DFT results

Task: estimate the LAK on r2SCAN geometries result for a Ga atom (bonded to 5 O; 3.84 Å from the defect) at an O vacancy (charge +2; the missing O was bonded to 3 Ga; nearest metals Ga at 1.6 Å, Ga at 2.0 Å, Ga at 2.1 Å, In at 2.9 Å and Ga at 3.6 Å) in amorphous indium-gallium oxide (1:5 In:Ga) (remark: such values missed their lab check; a learned potential made the glass).
Answer: NQCC C_Q for Ga-71 13.5 MHz

Task: estimate the HSE06 on r2SCAN geometries result for a Ga atom (bonded to 5 O; 3.73 Å from the defect) at an O vacancy holding one H (charge +1; as H on metal; the missing O was bonded to 3 Ga; nearest metals Ga at 1.8 Å, Ga at 1.8 Å, Ga at 2.0 Å, Zn at 2.9 Å and Ga at 3.0 Å) in amorphous gallium-zinc oxide (5:1 Ga:Zn) (remark: such values missed their lab check; a learned potential made the glass).
Answer: NQCC C_Q for Ga-71 -18.1 MHz

Q: What does LAK on r2SCAN geometries give for a Ga atom (bonded to 4 O; to 5 O without the defect; 3.45 Å from the defect) at an O vacancy (charge +2; the missing O was bonded to 1 In, 1 Ga and 1 Zn; nearest metals Ga at 2.0 Å, Zn at 2.3 Å, In at 2.8 Å, Ga at 3.1 Å and Zn at 3.1 Å) in amorphous In-Ga-Zn oxide (In:Ga:Zn = 1:4:1) (remark: such values missed their lab check; a learned potential made the glass; includes a lasting rearrangement of the glass)?
A: The NQCC C_Q for Ga-71 is 20.6 MHz.

Q: What does r2SCAN give for a Ga atom (bonded to 4 O; 3.52 Å from the defect) at interstitial H (charge -1; as H on metal; nearest metals Ga at 1.8 Å, Zn at 1.8 Å, Zn at 2.8 Å, In at 2.9 Å and Ga at 3.1 Å) in amorphous In-Ga-Zn oxide (In:Ga:Zn = 1:3:2) (remark: such values missed their lab check; a learned potential made the glass; usually not the lowest form at this charge)?
A: The NQCC C_Q for Ga-71 is -13.4 MHz and the EFG asymmetry parameter η is 0.39.